Simulation summary

Task: estimate the LAK on r2SCAN geometries result for an O atom (neighbours Ga at 1.83 Å (which has 4 O), Zn at 1.95 Å (4 O), In at 2.06 Å (5 O); 2.53 Å from the defect) at an O vacancy (charge 0; the missing O was bonded to 1 In and 2 Zn; nearest metals Zn at 1.9 Å, In at 1.9 Å, Zn at 2.3 Å, Ga at 2.8 Å and Ga at 3.0 Å) in amorphous InGaZnO₄ (remark: such values missed their lab check; a learned potential made the glass).
Answer: C_Q (e²qQ/h) of ¹⁷O 5.28 MHz and asymmetry η_Q of the quadrupole coupling tensor 0.39